DFT results

[r²SCAN+rVV10] methylated amorphous SiO2 with 2.8 × 10¹⁴ Si-CH3/cm² and 1.4 × 10¹⁴ OH/cm² (SiOCH model), reaction [CO2]H* + RuO4 → [CO2]ORuO2(OH)* at a full inhibitor layer of HCOOH (bound by HCOOH + OH* → CHO2* + H2O; 1.4 per nm²), less one molecule per cell,, supercell area of 1.45 nm² (remark: not checked against measurements; one patch of a glass that a learned potential made; the slab may have a lower form): transition-state energy (relative to the separated reactants) = 0.34 eV, activation barrier (from the adsorbed state) = 0.91 eV, reaction energy (from the separated reactants to the adsorbed products) = -1.98 eV